First-principles data

LDA gives a neutral Ga antisite on the Al site (Ga_Al) (site 1 of 3) in GaAlO3 in No. 8 (30-atom cell, chemical potentials of the pure elements) (remark: doubtful: it includes the strain energy of another functional's geometry) a formation energy of 3.47 eV.

LDA predicts that a neutral N interstitial defect (N_i) in Sc3ZnO in No. 176 (30-atom cell, chemical potentials of the pure elements) (remark: doubtful: it includes the strain energy of another functional's geometry) has a formation energy of -3.25 eV.

mBEEF gives a neutral Ni antisite on the Y site (Ni_Y) in MgCu4Sn-type MgYNi4 (24-atom cell, chemical potentials of the pure elements) (remark: doubtful: it includes the strain energy of another functional's geometry) a formation energy of 2.85 eV.

r2SCAN+D4 predicts that a neutral Ga-site vacancy (V_Ga) (next to 3 Ag and 9 Ga) in AgGa3Al in No. 186 (40-atom cell, chemical potentials of the pure elements) (remark: doubtful) has a formation energy of 0.33 eV.

r2SCAN predicts that a neutral Sr-site vacancy (V_Sr) in SrPdGe3 in No. 107 (25-atom cell, chemical potentials of the pure elements) has a formation energy of 3.59 eV.

HSE06 predicts that a neutral Yb-site vacancy (V_Yb) in YbCu2 in No. 194 (supercell size: 36 atoms, chemical potential limit: Yb-rich) (remark: doubtful: it includes the strain energy of another functional's geometry) has a formation energy of 0.08 eV.

rev-vdW-DF2 predicts that a neutral N interstitial in Hf2MoN3 in P-6m2 (48-atom cell, from the pure elements) (remark: doubtful: it includes the strain energy of another functional's geometry) has a formation energy of 1.56 eV.

SevenNet-0 (machine-learned potential) gives a neutral Sc-site vacancy (V_Sc) (3-fold site) in Sc3C in No. 166 (supercell size: 36 atoms, chemical potential limit: Sc-rich) a formation energy of 3.58 eV.